First-principles data

[r²SCAN+rVV10] AlInAs2(112) [zincblende (110)]/Ca3WO6(10-1) stack: work of separation = 1.54 J/m², shortest distance across = 1.76 Å, interface dipole = 1.22 eV
[r²SCAN+rVV10] Au(111)/BiO2(100) stack (remark: this method failed a lab check: work of separation): work of separation = 0.467 J/m²
[r²SCAN with HSE06 band edges] La on top of Si(111): electron barrier = 0.128 eV, hole barrier = 0.991 eV; vs lab value: La on Si: Schottky barrier for electrons = 0.4 eV (n-type), Schottky barrier for holes = 0.7 eV (p-type)
[r²SCAN+rVV10] SrO(100)/cubic HfO2(111) stack: work of separation = 0.449 J/m², shortest distance across = 2.79 Å, interface dipole = -0.356 eV
[r²SCAN+rVV10] Ibam Ba2ZnBi2(010) on P-1 Ca2V2O7(101): work of separation = 0.549 J/m², shortest distance across = 2.57 Å, interface dipole = -0.542 eV
[r²SCAN+rVV10] Cr(110)/anti-CdI2-type Ta2C(0001) interface: work of separation = 5.35 J/m², work of adhesion (at most twice the metal's surface energy) = 5.35 J/m², spacing = 2.31 Å
[r²SCAN+rVV10 with HSE06 band edges] GaAs(110) grown on CdSiAs2(110): valence offset (film less substrate) = 0.219 eV, conduction offset (film less substrate) = 0.0713 eV
[r²SCAN+rVV10] C2/m Y2Si2O7(110) on R-3m KHoS2(0001): work of separation = 0.329 J/m², shortest distance across = 2.69 Å, interface dipole = 1.03 eV
[a dielectric-dependent hybrid+SOC] CaSnO3/AgNbO3 on NdScO3(001): hole barrier from the first layer into the second = -1.50 eV, theoretical first layer's gap = 4.69 eV, theoretical second layer's gap = 2.22 eV
[DFT-r2SCAN] Nb2CuSi2 (Immm): bulk modulus = 198 GPa
[r²SCAN+rVV10] Pa-3 PdAs2(100) on Pm-3m BaSnO3(110), fit 3: shortest distance across = 1.84 Å, interface dipole = 0.689 eV
[r²SCAN+rVV10 with HSE06 band edges] P63mc AlN(10-10) on P42/mnm TiO2(110): valence offset (film less substrate) = 1.06 eV, conduction offset (film less substrate) = 3.33 eV
[r²SCAN with hybrid band edges] a-B0.8Al0.2O1.5 on GaN (remark: a learned potential made the glass): hole barrier = 1.71 eV
[HSE06 with r²SCAN's spin-orbit shift] PtSTe on PtSeS: theoretical lower sheet's gap = 2.11 eV, theoretical upper sheet's gap = 1.23 eV
[r²SCAN+rVV10 with HSE06 band edges] Fm-3m Cu(110) on F-43m CuI(110) (remark: this method failed a lab check: a barrier's change between two metals on one substrate): electron barrier = 1.42 eV, hole barrier = 1.14 eV
[HSE06+SOC] In0.9375Al0.0625As0.3125P0.6875/Hg0.25Zn0.75Se0.25Te0.75, pseudomorphic on InAs0.5P0.5(110) (remark: this method failed a lab check: barrier for electrons): electron barrier from the first layer into the second = 0.451 eV
[r²SCAN+rVV10] LiF(100)/rhombohedral BaTiO3(11-20) stack: work of separation = 0.485 J/m², shortest distance across = 1.96 Å, interface dipole = -0.145 eV
[r²SCAN+rVV10] P63/mmc Co(10-11) on Fm-3m HfC(100): work of separation = 2.94 J/m², shortest distance across = 2.07 Å, contact potential = 0.807 eV
[r²SCAN+rVV10] CrO2(100)/In(001) stack, lattice match 4: work of separation = 1.74 J/m², shortest distance across = 2.11 Å, contact potential = 2.52 eV
[r²SCAN+rVV10 with HSE06 band edges] InSe on ZnPS3 (remark: this method failed a lab check: barrier for holes): hole barrier from the lower sheet into the upper = -0.305 eV
[r²SCAN+rVV10] Cr(110)/TiO2(101) (rutile type) interface: spacing = 1.34 Å
[r²SCAN+rVV10] Ir(001)/Sr-terminated orthorhombic perovskite-type SrHfO3(010) interface: spacing = 2.28 Å
[r²SCAN+rVV10] Fm-3m ScS(100) on F-43m ZnS(100), fit 2 (remark: this method failed a lab check: work of separation): work of separation = 1.19 J/m²
[r²SCAN+rVV10] Hf3B2N2 (P6_3/mmc), partner: Cu(111): work of adhesion to Cu(111) by r2SCAN+rVV10 = 3.19 J/m², wetting ratio with Cu(111) by r2SCAN+rVV10 = 0.86, energy of the interface with Cu(111) by r2SCAN+rVV10 = 1.99 J/m²